- low-density amorphous InGaZnO4 (5.53 g/cm³) with one O atom replaced by N, charge +1, as N bonded to an O, with O bonded to Ga at 1.90 Å, and N bonded to Ga at 1.94 Å, Ga at 1.95 Å, Ga at 1.99 Å: r2SCAN meta-GGA (remark: a learned potential made the glass) d(O–N) 1.454 Å, highest defect-mode frequency in the harmonic, fixed-host approximation 901 cm⁻¹, Bader charge of that O -0.83 e, Bader charge of that N -0.92 e
- N occupying the oxygen site in amorphous 3:1:1 In-Ga-Zn oxide, charge +1, as N bonded to an O, with O bonded to Ga at 1.92 Å, In at 2.52 Å, and N bonded to Ga at 1.93 Å, In at 2.19 Å, In at 2.38 Å: r2SCAN meta-GGA (remark: a learned potential made the glass) d(O–N) 1.507 Å, highest defect-mode frequency in the harmonic, fixed-host approximation 777 cm⁻¹, Bader charge of that O -0.88 e, Bader charge of that N -0.86 e